Calculated properties

| compound | symmetry | method | remark | ρa(373 K), phonon-limited [uOhm cm] | ρb(373 K), phonon-limited [uOhm cm] | c-axis phonon-limited resistivity at 373 K [uOhm cm] | orientationally averaged phonon-limited resistivity at 373 K [uOhm cm] |
|---|---|---|---|---|---|---|---|
| Nb3B4 | Immm | PBEsol + Boltzmann transport | the same calculation in r2SCAN missed its lab check | 10.0 | 13.0 | 14.3 | 12.2 |